Relaxed structures from a DFT study of a vacancy of F in CaF2 (Fm-3m)

They can include metastable forms and reference structures, such as a clean host or a free molecule. Learned potentials proposed many of the starting structures, and made any amorphous part.

A periodic cell (Ca40F79, charge -1), relaxed in HSE06:
119
Lattice="-5.4386 8.1578 8.1578 -8.1578 8.1578 -5.4386 -8.1578 -5.4386 8.1578" pbc="T T T"
F -6.798 6.798 -4.079
F -6.799 4.079 -1.359
F -4.086 4.081 -1.359
F -9.47 6.795 -1.362
F -6.779 6.795 -1.362
F -9.511 9.515 -1.357
Ca -8.16 2.71 0.01
Ca -2.708 2.719 -0.01
Ca -10.879 5.437 -0.003
Ca -5.433 5.437 0.001
Ca -8.153 8.155 -0.002
Ca -10.888 10.863 0.001
F -6.793 1.369 1.349
F -4.065 1.369 1.345
F -1.349 1.363 1.366
F -12.223 4.064 1.369
F -9.507 4.085 1.363
F -6.794 4.084 1.357
F -4.073 4.082 1.357
F -12.226 6.791 1.361
F -9.511 6.801 1.357
F -6.796 6.794 1.355
F -12.226 9.533 1.375
F -9.515 9.512 1.354
F -12.245 12.242 1.358
Ca -2.721 -0.003 2.717
Ca -10.866 2.709 2.719
Ca -5.438 2.712 2.718
Ca -13.596 5.438 2.712
Ca -8.155 5.445 2.719
Ca -10.888 8.159 2.705
Ca -13.605 10.867 2.709
Ca -8.111 -0.048 2.769
F -3.973 -1.365 4.074
F -12.244 1.36 4.081
F -9.529 1.372 4.087
F -4.068 1.36 4.072
F -6.799 1.464 4.079
F -14.951 4.076 4.084
F -12.231 4.076 4.082
F -9.517 4.088 4.074
F -6.799 4.123 4.077
F -4.079 4.064 4.08
F -14.956 6.796 4.123
F -12.237 6.799 4.064
F -9.518 6.805 4.073
F -6.801 6.813 4.077
F -14.962 9.52 4.082
F -12.245 9.516 4.084
F -9.531 9.518 4.074
F -14.955 12.238 4.081
F -12.255 12.234 4.076
F -14.949 14.956 4.074
Ca -8.11 -2.669 5.39
Ca -10.874 0.002 5.441
Ca -5.488 -0.05 5.388
Ca -13.591 2.721 5.438
Ca -8.159 2.718 5.438
Ca -16.313 5.438 5.445
Ca -10.877 5.445 5.431
Ca -5.443 5.439 5.437
Ca -13.601 8.156 5.439
Ca -8.152 8.172 5.436
Ca -16.326 10.883 5.44
Ca -10.885 10.877 5.436
Ca -13.596 13.595 5.437
F -6.793 -4.089 6.808
F -9.529 -1.351 6.81
F -12.236 1.365 6.803
F -9.527 1.375 6.813
F -6.805 1.368 6.807
F -14.954 4.074 6.794
F -12.236 4.081 6.793
F -9.524 4.091 6.79
F -6.804 4.082 6.801
F -17.676 6.792 6.805
F -14.958 6.797 6.813
F -12.237 6.8 6.754
F -9.516 6.806 6.788
F -6.801 6.794 6.796
F -17.673 9.507 6.805
F -14.958 9.515 6.794
F -12.242 9.52 6.795
F -9.526 9.526 6.787
F -17.665 12.223 6.804
F -14.949 12.232 6.799
F -6.799 -1.36 6.902
Ca -8.16 -5.429 8.148
Ca -8.159 -0.001 8.156
Ca -10.876 2.731 8.17
Ca -13.594 5.441 8.165
Ca -8.168 5.44 8.164
Ca -16.31 8.155 8.172
Ca -10.877 8.159 8.159
Ca -19.035 10.878 8.159
F -12.235 6.799 9.414
F -9.517 -1.365 9.527
F -12.236 1.355 9.519
F -9.524 1.352 9.53
F -14.963 4.069 9.508
F -12.241 4.07 9.509
F -9.502 4.064 9.502
F -17.688 6.793 9.519
F -14.968 6.793 9.515
F -9.507 6.804 9.504
F -20.4 9.514 9.52
F -17.683 9.507 9.526
F -14.972 9.532 9.504
Ca -10.877 -0.008 10.883
Ca -13.594 2.727 10.88
Ca -16.315 5.44 10.879
Ca -10.924 5.488 10.925
Ca -19.043 8.155 10.877
F -12.237 1.315 12.238
F -12.236 3.976 12.239
F -14.968 4.077 12.232
F -17.723 6.8 12.239
F -15.062 6.802 12.24
F -14.972 4.065 14.971

A periodic cell (Ca40F79, charge +1), relaxed in HSE06:
119
Lattice="-5.4386 8.1578 8.1578 -8.1578 8.1578 -5.4386 -8.1578 -5.4386 8.1578" pbc="T T T"
Ca -8.162 8.13 -5.409
F -6.797 6.794 -4.074
Ca -8.159 5.442 -2.715
F -6.797 4.084 -1.363
F -4.076 4.079 -1.358
F -9.615 6.805 -1.353
F -6.833 6.803 -1.355
F -9.519 9.521 -1.356
Ca -8.162 2.749 -0.028
Ca -2.745 2.714 0.027
Ca -10.895 5.44 0.008
Ca -5.448 5.44 0
Ca -8.172 8.161 0.003
Ca -10.844 10.913 0.007
F -6.823 1.381 1.347
F -12.26 4.105 1.344
F -4.102 1.344 1.385
F -1.379 1.352 1.376
F -9.537 4.095 1.352
F -6.804 4.084 1.362
F -4.092 4.068 1.367
F -12.223 6.828 1.395
F -9.519 6.802 1.363
F -6.8 6.811 1.363
F -9.49 9.531 1.373
F -12.182 9.559 1.402
F -12.223 12.252 1.361
Ca -2.737 0.008 2.721
Ca -10.903 2.746 2.714
Ca -5.437 2.712 2.717
Ca -13.594 5.436 2.712
Ca -8.161 5.427 2.717
Ca -13.569 10.903 2.745
Ca -10.844 8.165 2.756
F -14.956 6.797 3.979
F -4.335 -1.354 4.085
F -6.799 1.098 4.08
F -12.234 1.361 4.079
F -9.535 1.369 4.05
F -4.065 1.395 4.108
F -6.798 3.979 4.078
F -14.962 4.082 4.084
F -12.25 4.086 4.068
F -9.519 4.073 4.079
F -4.079 4.118 4.075
F -12.237 6.794 4.119
F -9.517 6.787 4.089
F -6.795 6.756 4.076
F -14.943 9.505 4.071
F -12.223 9.519 4.095
F -9.497 9.522 4.095
F -14.927 12.236 4.078
F -12.187 12.245 4.087
F -14.961 14.951 4.093
Ca -10.866 0.001 5.44
Ca -13.606 2.719 5.44
Ca -8.159 2.699 5.439
Ca -16.319 5.436 5.427
Ca -5.429 5.439 5.438
Ca -13.587 8.158 5.439
Ca -16.288 10.852 5.423
Ca -10.86 10.876 5.449
Ca -5.334 0.106 5.545
Ca -10.88 5.426 5.45
Ca -8.178 8.121 5.453
F -6.799 -1.359 6.537
F -6.823 -4.092 6.82
F -9.535 -1.388 6.808
F -12.239 1.348 6.787
F -9.504 1.335 6.773
F -6.77 1.377 6.816
F -14.958 4.082 6.811
F -12.24 4.074 6.794
F -9.51 4.054 6.784
F -6.786 4.071 6.786
F -17.675 6.808 6.787
F -14.953 6.796 6.756
F -9.528 6.781 6.808
F -6.793 6.784 6.798
F -17.686 9.528 6.78
F -14.95 9.517 6.784
F -12.234 9.513 6.803
F -9.529 9.503 6.821
F -17.656 12.225 6.773
F -14.961 12.25 6.793
F -12.239 6.794 6.899
Ca -8.159 0 8.137
Ca -10.876 2.69 8.128
Ca -8.13 5.424 8.133
Ca -16.336 8.172 8.121
Ca -13.607 5.426 8.163
Ca -10.878 8.159 8.179
Ca -19.035 10.898 8.159
F -9.519 -1.36 9.512
F -9.51 1.345 9.492
F -12.24 1.356 9.512
F -9.474 4.035 9.473
F -14.939 4.091 9.53
F -12.212 4.059 9.498
F -17.655 6.814 9.522
F -14.964 6.823 9.479
F -9.498 6.773 9.506
F -20.392 9.522 9.513
F -17.686 9.541 9.503
F -14.997 9.561 9.474
F -12.233 6.798 9.776
Ca -10.775 5.337 10.776
Ca -13.696 8.258 10.771
Ca -10.88 0.012 10.864
Ca -13.607 2.724 10.865
Ca -16.287 5.434 10.873
Ca -19.018 8.168 10.876
F -12.239 1.46 12.232
F -12.233 4.337 12.237
F -17.57 6.797 12.235
F -14.696 6.786 12.224
F -14.964 4.041 12.261
Ca -13.696 5.333 13.696
F -14.997 4.036 15

A periodic cell (Ca40F79, net moment 1 μB), relaxed in HSE06:
119
Lattice="-5.4386 8.1578 8.1578 -8.1578 8.1578 -5.4386 -8.1578 -5.4386 8.1578" pbc="T T T"
F -6.799 6.797 -4.078
Ca -8.159 5.439 -2.719
F -6.799 4.08 -1.361
F -4.08 4.078 -1.36
F -9.526 6.798 -1.36
F -6.801 6.798 -1.36
F -9.517 9.517 -1.359
Ca -2.724 2.717 0.004
Ca -10.883 5.44 -0.001
Ca -5.44 5.438 0
Ca -8.159 8.158 0
Ca -10.873 10.881 0.001
F -6.805 1.365 1.354
F -4.082 1.357 1.362
F -1.363 1.358 1.364
F -12.24 4.082 1.357
F -9.521 4.083 1.357
F -6.8 4.08 1.359
F -4.082 4.076 1.36
F -12.232 6.804 1.366
F -9.517 6.799 1.359
F -6.798 6.8 1.359
F -12.226 9.526 1.369
F -9.512 9.519 1.361
F -12.236 12.24 1.359
Ca -2.725 0 2.72
Ca -10.882 2.723 2.717
Ca -5.44 2.715 2.719
Ca -13.598 5.439 2.715
Ca -8.158 5.437 2.718
Ca -10.873 8.159 2.723
Ca -13.593 10.88 2.722
Ca -13.599 16.311 2.723
F -4.1 -1.36 4.079
F -6.799 1.337 4.078
F -12.238 1.36 4.078
F -9.524 1.364 4.072
F -4.074 1.366 4.084
F -14.957 4.079 4.08
F -12.24 4.08 4.076
F -9.518 4.079 4.077
F -6.799 4.069 4.078
F -4.08 4.083 4.078
F -14.957 6.797 4.069
F -12.238 6.797 4.083
F -9.518 6.797 4.079
F -6.799 6.793 4.078
F -14.955 9.515 4.077
F -12.236 9.517 4.082
F -9.517 9.518 4.081
F -14.951 12.236 4.078
F -12.231 12.238 4.08
F -14.957 14.954 4.08
Ca -10.874 -0.001 5.437
Ca -13.598 2.719 5.438
Ca -8.158 2.714 5.436
Ca -16.316 5.437 5.437
Ca -10.879 5.437 5.439
Ca -5.438 5.438 5.437
Ca -13.596 8.156 5.438
Ca -8.162 8.153 5.441
Ca -16.313 10.872 5.435
Ca -10.876 10.877 5.44
Ca -5.426 0.013 5.451
F -6.805 -4.084 6.803
F -9.524 -1.367 6.802
F -6.799 -1.36 6.776
F -12.237 1.357 6.796
F -9.516 1.356 6.794
F -6.793 1.364 6.802
F -14.956 4.079 6.8
F -12.238 4.078 6.796
F -9.517 4.075 6.793
F -6.797 4.077 6.795
F -17.676 6.799 6.797
F -14.956 6.797 6.793
F -12.238 6.797 6.807
F -9.52 6.795 6.798
F -6.799 6.794 6.797
F -17.678 9.517 6.795
F -14.957 9.517 6.794
F -12.238 9.517 6.798
F -9.522 9.515 6.801
F -17.671 12.231 6.792
F -14.957 12.238 6.796
Ca -8.158 -0.002 8.152
Ca -10.877 2.714 8.153
Ca -13.597 5.438 8.161
Ca -8.155 5.435 8.153
Ca -16.32 8.16 8.152
Ca -10.879 8.157 8.162
Ca -19.037 10.882 8.156
Ca -13.599 10.881 8.153
F -9.518 -1.362 9.518
F -12.238 1.357 9.516
F -9.517 1.354 9.513
F -14.954 4.08 9.518
F -12.231 4.072 9.511
F -9.508 4.068 9.506
F -17.675 6.8 9.518
F -14.962 6.803 9.51
F -12.238 6.797 9.538
F -9.513 6.792 9.512
F -20.396 9.517 9.516
F -17.68 9.52 9.515
F -14.966 9.527 9.507
Ca -10.879 0 10.875
Ca -13.597 2.722 10.876
Ca -16.31 5.438 10.877
Ca -10.865 5.425 10.863
Ca -19.034 8.159 10.876
Ca -13.61 8.17 10.863
F -12.238 1.368 12.235
F -14.962 4.071 12.242
F -12.238 4.099 12.235
F -17.666 6.798 12.236
F -14.934 6.797 12.235
Ca -13.61 5.425 13.609
F -14.967 4.068 14.965
